First-principles data

corundum (Al2O3), C–H defect pair (C(O)–H(i)), charge 0, spin 1/2, about C1 symmetry, nucleus: Al with 5 O at 1.83 to 2.04 Å and 1 C at 2.08 Å, 2.08 Å from the atom with the most spin
functional: r2SCAN on HSE06 geometries
²⁷Al quadrupolar coupling constant: -4.55 MHz
net spin within the atom's Voronoi cell: 0.052 electrons